First-principles data

Calculations on a neutral Te vacancy (next to 6 Te) in SbTe5 (No. 10) (simulation box of 48 atoms) with MS0 yield a density of states within about 0.4 eV of the Fermi level of 0.444 states/eV per atom.

With rev-vdW-DF2, we obtain for Ag-site Zn (next to 6 Ag and 6 Pt) in Pt2Ag3 intermetallic (No. 166) (1 out of 21) a density of states within about 0.4 eV of the Fermi level of 0.394 states/eV per atom.

Calculations on a neutral Cr vacancy (site 2 of 2) in niobium molybdenum chromium carbide NbMoCr2C2 (No. 99) (simulation box of 24 atoms) with r2SCAN yield a density of states within about 0.4 eV of the Fermi level of 0.563 states/eV per atom.

Calculations on Y-site Ca in MgYScAl intermetallic (No. 216) (1 out of 8) with PBEsol yield a density of states within about 0.4 eV of the Fermi level of 0.659 states/eV per atom.